Calculated properties

Compound, Symmetry, System, Method, Remark, Result, experiment
(001)-oriented β-NiH surface, -, 9.3 Å film, MACE-MPA-0 (machine-learned potential), -, surface energy 2.55 J/m², -
TaB, -, "(110) thin film, about 11 Å thick, with Nb for the outermost Ta", PBE, -, theoretical band gap 0.00 eV, -
(110)-oriented B2 CoAl surface, -, 9.9 Å film, r2SCAN, -, work function 4.95 eV, -
LiFeP, P4/nmm, "Se substitutional on P, 1 in 8", r2SCAN+SOC, -, density of states within about 0.4 eV of the Fermi level 0.441 states/eV per atom, -
stishovite (SiO2), P42/mnm, "(110) surface, 11.9 Å film", PBEsol, -, surface energy 1.30 J/m², SiO2 (phase not stated): mean surface energy = 0.287 J/m²
(100)-oriented ZrS2 surface, Pca21, 9.6 Å film, r2SCAN, -, mean distance to the nearest neighbour 2.467 Å; distance between the film's outermost nuclei 8.559 Å; shortest distance between two atoms 2.342 Å, -
Ag6SnSb, Pmm2, "neutral Ag vacancy (site 1 of 4), 32-atom cell, from the pure elements", AM05, doubtful: it includes the strain energy of another functional's geometry, defect formation energy 0.75 eV, -
beta-NaBH4, P42/nmc, "neutral H vacancy, 24-atom cell", PBEsol, -, mean outward shift of the defect site's first shell of neighbours 0.102 Å; largest shift of a host atom 0.155 Å, -
(110)-oriented Hf2ZrCN2 surface, I4mm, 6.8 Å film, r2SCAN, -, density of states within about 0.2 eV of the Fermi level 0.216 states/eV per atom, -
ScIn3AlN5, R3m, -, HSE06, -, theoretical widest gap near the Fermi level 1.451 eV; theoretical gap between filled and empty levels 1.451 eV, -
W3MoSe4Te4, P3m1, "Br substitutional on Se (site 3 of 4), 1 in 12", PBE+D3(BJ), -, substitution energy 1.37 eV, -
Pd2GaSb, Pmn21, "(100) surface, 5.6 Å film", PBE, -, density of states within about 0.2 eV of the Fermi level 0.558 states/eV per atom, -